First-principles data

According to rigid-ion Morse (force field), tetragonal ordered BaZr0.5Ti0.5O3 in P4/mmm, #123 (uniaxial [001] strain of +2%) has a cell volume per atom of 13.9 Å^3/atom. At the MACE-MPA-0 (machine-learned potential) level, tetragonal LuBiAl2O6 in P4/mmm, #123 shows a cell volume per atom of 10.4 Å^3/atom.